{"formula": "CaVO3", "case": "(100) film, about 8 Å thick", "xc": "HSE06", "remark": "doubtful", "ionization energy [eV]": 5.29}
{"formula": "AgS₂", "sg": "No. 69", "case": "freestanding sheet, 1-layer-thick film", "xc": "MVS", "ionization energy [eV]": 5.93}
{"formula": "CCaFO₃Rb(11-20)", "sg": "No. 187", "case": "10.2 Å thick layer", "xc": "HSE06", "ionization energy [eV]": 6.64}
{"formula": "silicon monotelluride", "sg": "No. 36", "case": "freestanding sheet, 1-layer-thick film", "xc": "LDA", "ionization energy [eV]": 4.63}
{"formula": "IO₆PbSc(11-20)", "sg": "No. 149", "case": "10.7 Å thick layer", "xc": "mBEEF", "ionization energy [eV]": 7.54}
{"formula": "barium titanate(0 0 1)", "sg": "No. 11", "case": "6.3 Å thick layer", "xc": "vdW-DF2", "ionization energy [eV]": 5.55}
{"formula": "As₄BeCdSn₂(1 0 0)", "sg": "No. 82", "case": "14.5 Å thick layer", "xc": "HSE06", "ionization energy [eV]": 5.04}
{"formula": "AgAlHg₂Se₄(1 0 0)", "sg": "No. 121", "case": "6.0 Å thick layer", "xc": "HSE06", "ionization energy [eV]": 6.55}
{"formula": "CaTl2Br4", "sg": "C2/m", "case": "(100) surface, 12.2 Å film", "xc": "r²SCAN", "ionization energy [eV]": 6.50}
{"formula": "PbSeTeZn", "case": "freestanding sheet", "xc": "r²SCAN", "remark": "doubtful", "ionization energy [eV]": 5.87}
{"formula": "CdSe₂Te₂Zn₃(11-20)", "sg": "No. 156", "case": "6.3 Å thick layer", "xc": "LDA", "ionization energy [eV]": 5.75}
{"formula": "Bi₂Sb₄Se₄Te₅", "sg": "No. 8", "case": "freestanding sheet, 1-layer-thick film", "xc": "HSE06+D3(BJ)", "remark": "doubtful", "ionization energy [eV]": 5.28}
{"formula": "magnesium bismuthide(0001)", "sg": "No. 167", "case": "17.2 Å thick layer", "xc": "MS-PBEl", "ionization energy [eV]": 5.00}
{"formula": "Ag₂GeS₂Se(1 1 0)", "sg": "No. 36", "case": "18.0 Å thick layer", "xc": "LDA", "ionization energy [eV]": 5.65}
{"formula": "Br₂ClInSr(0 1 0)", "sg": "No. 11", "case": "9.4 Å thick layer", "xc": "HSE12+SOC", "ionization energy [eV]": 6.44}
{"formula": "MgN₂Zn₂(11-20)", "sg": "No. 164", "case": "6.6 Å thick layer", "xc": "LDA", "ionization energy [eV]": 4.74}
{"formula": "RbCaCl3", "sg": "R3c", "case": "(11-20) surface, 7.5 Å film", "xc": "PBEsol+D3", "ionization energy [eV]": 6.63}
{"formula": "Cu₂S₄SiSr(1 0 0)", "sg": "No. 121", "case": "12.3 Å thick layer", "xc": "PBEsol", "ionization energy [eV]": 4.82}
{"formula": "N₂WZn(11-20)", "sg": "No. 194", "case": "7.2 Å thick layer", "xc": "HSE06", "ionization energy [eV]": 4.15}
{"formula": "matlockite-type yttrium oxychloride(1 0 0)", "case": "9.7 Å thick layer", "xc": "optB88-vdW", "ionization energy [eV]": 6.03}
{"formula": "Ag₃Se₄Te(1 1 0)", "sg": "No. 31", "case": "11.0 Å thick layer", "xc": "r2SCAN+SOC", "ionization energy [eV]": 5.46}
{"formula": "Rb2TeAt6", "sg": "I4/m", "case": "(101) surface, 6.7 Å film", "xc": "PBEsol", "ionization energy [eV]": 5.33}
{"formula": "AuPS₂", "sg": "No. 6", "case": "freestanding sheet, 3-layer", "xc": "HSEsol", "remark": "doubtful", "ionization energy [eV]": 4.97}
{"formula": "GeSb₄SnTe₈", "sg": "No. 12", "case": "freestanding sheet, 1-layer-thick film", "xc": "HSE06@PBE", "ionization energy [eV]": 4.82}